Crystal, Symmetry, Case, Theory, Remark, Result
WTi4, C2/m, on the lattice of WMo4, r2SCAN+SOC, -, density of states within about 0.2 eV of the Fermi energy 1.241 states/eV per atom
Ti2SnGeO8, Cmmm, on the lattice of Hf2SnGeO8, HSE06, -, theoretical minimum vertical band gap 2.775 eV
MgCN2, R-3m, +1.5% shear strain between [11-20] and [1-100], PBEsol, -, theoretical energy gap 3.63 eV
Ta2HfNbC2, P-1, -, SevenNet-l3i5 (machine-learned potential), -, transverse acoustic velocity v_T in polycrystalline form 2.620 km s⁻¹; Debye temperature from elastic constants 357.1 K
LiSrIrH6, F-43m, -, PBEsol, -, lowest zone-center optical phonon frequency (negative if imaginary) 113.5 1/cm; mean high-frequency relative permittivity 4.080; orientationally averaged refractive index in the long-wavelength limit 2.020; linear birefringence (e-ray index minus o-ray index) 0.000
SnGeSiO6, P312, -1.5% biaxial strain in the (0001) plane, PBEsol, -, atomic volume 9.5 Å3/atom
RbKMgH4, I4mm, -, PET-OMAD-S (machine-learned potential), without LO-TO splitting, highest Γ-point phonon frequency 1152 1/cm
LuCo4Au, F-43m, -, PBEsol, -, maximum atom-resolved spin moment 1.498 μ_B; ν_VRH 0.323; polycrystalline longitudinal sound velocity 4.678 km s⁻¹; transverse acoustic velocity v_T in polycrystalline form 2.391 km s⁻¹; Debye temperature from elastic constants 336.4 K
InGaN2, P3m1, at 1.5 GPa, PET-OMAD-S (machine-learned potential), -, "lattice thermal conductivity at 300 K, averaged over x, y and z 74.80 W/(m K); basal-plane (⊥ c) lattice thermal conductivity at T = 300 K 79.08 W/(m K); lattice thermal conductivity in the c direction at 300 K 66.24 W/(m K); isotopically pure lattice thermal conductivity κ_pure at 300 K, averaged over x, y and z 78.27 W/(m K)"
HfZr3CN2, Imm2, -, MACE-MPA-0 (machine-learned potential), -, B_0 207 GPa
ZrTiPd, Cmcm, -, r²SCAN, -, ΔH_f -0.45 eV atom⁻¹
Mg3Zn4O7, R3m, +3% biaxial strain in the (0001) plane, rigid-ion Morse (force field), -, atomic volume 12.2 Å3/atom
WRu4Al3, I4/mmm, -0.75% uniaxial strain along [100], MS-PBEl, -, density of states within about 0.2 eV of the Fermi energy 0.304 states/eV per atom
CaHfO3, R-3, -, PBEsol, -, theoretical minimum vertical band gap 5.053 eV
RhGeO4, Cmmm, -1% uniaxial strain along [010], HSE06, -, density of states within about 0.2 eV of the Fermi energy 0.323 states/eV per atom; elastic strain energy 1.791 meV/atom; uniaxial tensile stress (negative in compression) -5.896 GPa
ScIn6GaN8, P3m1, -, PET-OMAD-S (machine-learned potential), without LO-TO splitting, highest Γ-point phonon frequency 629 1/cm
Ti4N, Cmmm, -, MS-PBEl, -, density of states within about 0.2 eV of the Fermi energy 0.604 states/eV per atom
Na2AgCl3, Immm, -2% biaxial strain in the (001) plane, r²SCAN, without LO-TO splitting, highest Γ-point phonon frequency 226 1/cm
CsRbLi3Br5, Cm, -, BEEF-vdW, -, electron band mass 0.39 m_e
MgRuPdIn, F-43m, -0.8% biaxial strain in the (111) plane, PET-OMAD-S (machine-learned potential), -, elastic strain energy 1.893 meV/atom; avg. in-plane stress (+ = tension) -2.397 GPa
AuPd3, I4/mmm, -, HSE06, -, atomic volume 15.6 Å3/atom
Sr6SbAs2Br3, C2/m, -, PBEsol, doubtful, electron band mass 0.23 m_e
NbRu3, I4/mmm, -, MS0, -, density of states within about 0.2 eV of the Fermi energy 0.979 states/eV per atom; mean Fermi speed 4.850 10⁵ m/s
blue gold (AuIn2), -, -, PET-OMAD-S (machine-learned potential), without LO-TO splitting, highest Γ-point phonon frequency 116 1/cm